{"formula": "RbLiBr2", "sg": "P4/nmm", "case": "(001) surface, 9.6 Å film", "xc": "DFT-PBEsol", "EA [eV]": 1.82}
{"formula": "Fr3As", "sg": "P63/mmc, #194", "case": "(0001) surface, film thickness 11.3 Å", "xc": "PET-MAD-S 1.6 (machine-learned potential)", "surface formation energy [J/m2]": 0.18}